| crystal | symmetry | system | functional | remark | result |
|---|---|---|---|---|---|
| wurtzite GaN | P63mc | Fe on Ga's site next to interstitial Be, charge +1, spin 2, about Cs symmetry, nucleus: Ga with 4 N at 1.94 to 1.95 Å, 2.9 Å from the atom with the most spin | PBEsol on HSE06 geometries | the isotropic part lacks core polarization | ⁶⁹Ga isotropic hyperfine coupling 8.97 MHz; anisotropic part (A∥ − a$_{iso}$)/2 of the ⁶⁹Ga hyperfine interaction 1.03 MHz |
| splitting of an adsorbed CHCCCH molecule into 2 CHC adspecies on Rh(100) | - | - | r2SCAN+rVV10//rev-vdW-DF2 | the same calculation in rev-vdW-DF2 missed its lab check | intrinsic activation energy of the surface step, from the adsorbed reactant 1.29 eV; E$_{TS}$ relative to the gas-phase reactant -4.28 eV |